silicon (Si), Ge on a lattice site adjacent to S on a lattice site, charge +1, spin 1/2, about C3v symmetry, nucleus: Si with 1 S at 2.34 Å and 3 Si at 2.34 to 2.37 Å, 4.19 Å from the atom with the most spin, mean of 3 alike
functional: PBEsol on HSE06 geometries
net spin on the atom (in its Voronoi cell): 0.050 electrons

C diffusion along the Σ13 (510)[001] symmetric tilt grain boundary in fcc Cu
functional: DFT-PBEsol
remark: the same calculation in r2SCAN missed its lab check
energy of the substitutional C above the most stable state of C there: 0.65 eV
energy of the interstitial C above the most stable state of C there: 0.00 eV